compound  space group  theory  ω_max(Γ) of the simulation cell [cm-1]
Pb2SeS  P4/mmm, no. 123  DFT (LDA)  112.0